First-principles data

[r²SCAN] tetragonal Rh₄Zn₂GaSn (P4/mmm, #123): color coordinate L* = 77, a* = -2, CIELAB b* = 4, CIELAB chroma C* = 4
[r²SCAN] hexagonal nickel selenide (P6₃/mmc, #194): Ni-site Vzz = -0.007 ×10²¹ V/m², asymmetry parameter of the electric field gradient at Ni = 0.00, unsigned quadrupole coupling constant (QCC) of Ni = 0.029 MHz, maximum nickel nuclear quadrupole resonance (NQR) frequency = 0.015 MHz, Se-site Vzz = -6.56 ×10²¹ V/m², asymmetry parameter of the electric field gradient at Se = 0.00
[r²SCAN] monoclinic KNaMgO₂ (C2/c, #15): formation enthalpy = -1.94 eV/atom
[r²SCAN+U+rVV10] TiF (P3m1): mean Ti Bader volume = 14.0 Å^3, mean F Bader volume = 13.2 Å^3
[r²SCAN+U+rVV10] monoclinic CuNi₂(SeO₃)₂Cl₂ (C2/m, #12): formation enthalpy = -0.97 eV/atom
[r²SCAN] Ba2MgPtO6 (Fm-3m): m(Pt) = 0.57 μ_B, m(O) = 0.19 μ_B
[r²SCAN] Cs2Mo4O13 (P-1): closest Mo–O contact distance = 1.69 angstrom, closest Cs–O contact distance = 3.01 angstrom
[r²SCAN shifted to the HSE06 gap] monoclinic AcCuIO₆ (C2, #5): RI at 589 nm (6° from the c axis) = 1.84, refractive index at 589 nm for light polarized along b = 1.87, refractive index at 589 nm nearly parallel to a* = 1.93
[r²SCAN+rVV10] GdSeAt (Pmmn): unsigned on-site spin magnetic moment (Gd, w/ SOC) = 6.96 μ_B
[r²SCAN+U+rVV10] orthorhombic FeCrO₂Cl₂ (Pmm2, #25): Bader partial charge averaged over Fe sites = 1.84 e, Bader partial charge averaged over Cr sites = 1.81 e, Bader partial charge averaged over O sites = -1.24 e, Bader partial charge averaged over Cl sites = -0.58 e
[r²SCAN] tetragonal Zr₂Fe₂Ga (P4/mbm, #127): N(EF) = 0.83 per eV per atom
[r²SCAN] hexagonal yttrium oxysulfide (P6₃/mmc, #194): S-site Vzz = 1.86 ×10²¹ V/m², asymmetry parameter of the electric field gradient at S = 0.00, unsigned quadrupole coupling constant (QCC) of S = 3.12 MHz, maximum sulfur nuclear quadrupole resonance (NQR) frequency = 1.56 MHz
[r²SCAN] CaY2Si3O10 (P-1): elastic shear modulus = 46.0 GPa, Young modulus = 119 GPa, Poisson's ratio ν = 0.29, ρ_calc = 3.85 g/cm³, bulk modulus under hydrostatic loading = 94.3 GPa, A^U = 2.5
[r²SCAN] orthorhombic Ca₂ScIn₃ (Cmmm, #65): cell volume per atom = 26.1 Å³ per atom
[r²SCAN] orthorhombic NaYbSiO₄ (Pnma, #62): total magnetic moment per atom = 0.14 Bohr magnetons per atom
[r²SCAN] tetragonal NiPt₅ (P4/mmm, #123): resistivity–mean free path product along the worst axis = 7.20 ×10⁻¹⁶ Ω m², current spin polarisation P = 3 %
[r²SCAN+rVV10] triclinic C₂₂H₂₂CoN₄O₆ (P-1, #2): elastic modulus c44 = 8.7 GPa, elastic modulus c55 = 12.0 GPa, elastic modulus c66 = 4.0 GPa, elastic modulus c14 = -1.3 GPa, elastic modulus c15 = 5.6 GPa, elastic modulus c16 = -2.9 GPa
[r²SCAN] triclinic MgFeAlCr₃O₈ (P1, #1): mean local plus induced spin moment per Fe atom = 3.92 μ_B
[r²SCAN] Zn2(AsO4)(OH) (P-1): electron DOS effective mass = 0.36 m_0, conduction-band effective DOS at 300 K = 5.5e+18 cm^-3, gap to the next-higher conduction band = 3.37 eV, effective hole mass = 3.5 m_0, mh* (DOS) = 6.7 m_0, Nv at 300 K = 4.3e+20 cm^-3
[r²SCAN+rVV10] orthorhombic K₂Pa₂S₅ (Cmce, #64): electron DOS effective mass = 8.4 m_0, conduction-band effective DOS at 300 K = 6.1e+20 cm^-3, energy offset of the next same-spin conduction band = 0.00 eV, energy offset to the CBM of the other spin channel = 0.06 eV, effective hole mass = 4.7 m_0, mh* (DOS) = 3.0 m_0
[r²SCAN] tetragonal Rh₂CoSn (I4/mmm, #139): formation enthalpy = -0.27 eV/atom
[r²SCAN] tetragonal Ni₂PtCu (I-4m2, #119): Re(ε) at 633 nm = -13, dielectric loss factor ε″ at 633 nm wavelength = 22
[r²SCAN+rVV10] monoclinic Tl₃TbBi₂Te₆ (C2/m, #12): electron DOS effective mass = 0.34 m_0, conduction-band effective DOS at 300 K = 5e+18 cm^-3, gap to the next-higher conduction band = 0.21 eV, effective hole mass = 0.62 m_0, mh* (DOS) = 1.0 m_0, Nv at 300 K = 2.5e+19 cm^-3
[r²SCAN] orthorhombic TiNbCo (Cmcm, #63): plasma energy = 3.97 eV, rms Fermi velocity ⟨v_F²⟩^(1/2) = 4.49 ×10⁵ m/s, figure of merit ρ0λ = 15.2 ×10⁻¹⁶ Ω m², ħω_p,min = 3.18 eV, maximum plasma energy ħω_p = 4.51 eV, product of resistivity and electron mean free path along the most favourable axis = 12.1 ×10⁻¹⁶ Ω m²
[r²SCAN] hexagonal Th₅Sn₄ (P6₃/mcm, #193): resistivity–mean free path product along the worst axis = 46.3 ×10⁻¹⁶ Ω m²
[r²SCAN] rhombohedral BaMg₂AgAu₄ (R-3m, #166): optical reflectivity R at 450 nm = 69 %, optical reflectivity R at 550 nm = 71 %, optical reflectivity R at 633 nm = 70 %, optical reflectivity R at 650 nm = 71 %
[r²SCAN shifted to the HSE06 gap] cubic perovskite sodium magnesium fluoride: absorption threshold for vertical transitions at α = 10 μm⁻¹ = 9.20 eV, direct absorption coefficient at 589 nm = 0.00 per μm, photovoltaic efficiency limit of a 0.5 μm film from direct optical transitions = 0.0 %
[r²SCAN] NiPt2 (Pnma): cell volume per atom = 14.0 Å³ per atom
[r²SCAN+rVV10 shifted to the HSE06 gap] triclinic C₂₂H₂₄O₂ (P-1, #2): absorption threshold for vertical transitions at α = 1 μm⁻¹ = 3.59 eV, theoretical blueshift of the absorption onset from the bandgap = 0.29 eV, absorption threshold for vertical transitions at α = 10 μm⁻¹ = 3.90 eV, direct absorption coefficient at 589 nm = 0.00 per μm, photovoltaic efficiency limit of a 0.5 μm film from direct optical transitions = 1.0 %
[r²SCAN] hexagonal Sc₃Ni₂RhSn₃ (P-62m, #189): Sc-site Vzz = 0.56 ×10²¹ V/m², asymmetry parameter of the electric field gradient at Sc = 0.51, unsigned quadrupole coupling constant (QCC) of Sc = 2.96 MHz, maximum scandium nuclear quadrupole resonance (NQR) frequency = 0.616 MHz, Ni-site Vzz = 4.93 ×10²¹ V/m², asymmetry parameter of the electric field gradient at Ni = 0.00
[r²SCAN] tetragonal Ag₂Au (I4/mmm, #139): unscreened Drude plasma frequency ħω_p = 8.77 eV, minimum Drude plasma frequency over polarization directions = 8.07 eV, localised surface plasmon Q factor (−ε1/ε2) for 633 nm light = 8.3, solar absorptance at zero transmittance = 13 %, T_vis of a 10 nm film = 62 %, width of the hyperbolic region = 0.00 eV
[r²SCAN+rVV10] C7H2F4N2O (P21/c): energy above the convex hull = 234 meV/atom, energy of cohesion = 5.31 eV/atom, ρ_calc = 2.00 g/cm³